{"formula": "monoclinic hafnium oxide", "case": "Zr on the Hf site (ZrHf), uncharged defects at 1E20/cm3, mean over crystal directions", "xc": "HSE06 (partly with r2SCAN force constants) + T-matrix and Boltzmann transport", "remark": "the same calculation in r2SCAN missed its lab check; the host's anharmonic force constants fit less well than usual", "relative reduction in κph (300 K) [%]": 3.3, "excess thermal resistivity at room temperature [m K/kW]": 2.6}
{"formula": "amorphous In-Ga oxide (In:Ga = 1:5)", "case": "O atom (bonded to 3 Ga at 1.85 to 1.89 Å), defect-free, quenched sample 1", "xc": "DFT-r2SCAN", "remark": "such values missed their lab check; a learned potential made the glass", "¹⁷O quadrupolar coupling constant C_Q [MHz]": 5.76, "quadrupole asymmetry parameter η": 0.19}
{"formula": "Pd₁₅P₂", "sg": "R3̄", "case": "at the r2SCAN equilibrium geometry", "xc": "LAK", "specific Sharvin conductance, (0001) plane [×10¹⁵ S/m²]": 0.318, "specific Sharvin conductance, (101̄0) plane [×10¹⁵ S/m²]": 0.333, "specific Sharvin conductance, (112̄0) plane [×10¹⁵ S/m²]": 0.333, "specific Sharvin conductance, (101̄1) plane [×10¹⁵ S/m²]": 0.329}
{"formula": "YIrGe₂", "sg": "Immm", "case": "r2SCAN-optimized geometry with lattice parameters a < b < c", "xc": "DFT-r2SCAN", "mean Fermi velocity vF [×10⁵ m/s]": 5.63}
{"formula": "O interstitial in amorphous In-Ga-O (In:Ga = 1:1)", "case": "at a site where it rests at charge 0 as a peroxide ion, with O bonded to Ga at 1.92 Å, In at 2.27 Å, and O bonded to Ga at 1.91 Å, Ga at 2.05 Å, Fermi level at the conduction band minimum, against ½O2", "xc": "HSE06 (relaxed in HSE06)", "remark": "a learned potential made the glass; not checked against measurements, and a related check on crystals missed; one site in one model", "charged-state formation energy (q = 0) [eV]": 0.87, "charged-state formation energy (q = -1) [eV]": 0.64, "charged-state formation energy (q = -2) [eV]": -0.51}
{"formula": "InGaZnO₄ (amorphous)", "case": "O atom (neighbours Ga at 1.84 Å (which has 4 O), Zn at 1.99 Å (4 O), In at 2.16 Å (5 O); 2.35 Å from the defect) at an O vacancy holding one H (charge +1; as H on metal; the missing O was bonded to 1 In, 1 Ga and 2 Zn; nearest metals Zn at 2.1 Å, Ga at 2.1 Å, In at 2.1 Å, Zn at 2.3 Å and Zn at 3.3 Å)", "xc": "DFT-r2SCAN", "remark": "such values missed their lab check; a learned potential made the glass; the sign means little, as η is near 1", "¹⁷O quadrupolar coupling constant C_Q [MHz]": 4.87, "quadrupole asymmetry parameter η": 0.84}
{"formula": "5-layer stack of MoS2 in AbA CaC BcB CbC BaB stacking", "case": "site order: bottom to top, uppercase = anion", "xc": "optB86b-vdW", "remark": "not checked against measurements", "out-of-plane distance between the interfacial atomic planes of layers 1 and 2 from the bottom [Å]": 3.036, "out-of-plane distance between the interfacial atomic planes of layers 2 and 3 from the bottom [Å]": 3.035, "out-of-plane distance between the interfacial atomic planes of layers 3 and 4 from the bottom [Å]": 3.059, "out-of-plane distance between the interfacial atomic planes of layers 4 and 5 from the bottom [Å]": 3.037}
{"formula": "gaseous Zn(OH)", "xc": "PBE0-D3(BJ)", "dipole moment μ [D]": 1.92, "highest occupied molecular orbital eigenvalue, ε_HOMO [eV]": -6.28, "computed E_LUMO − E_HOMO [eV]": 3.16, "E_ZPVE [kJ mol⁻¹]": 31.2, "standard-state entropy at 298 K [J/(mol K)]": 252, "strongest infrared absorption peak, harmonic wavenumber [cm-1]": 592}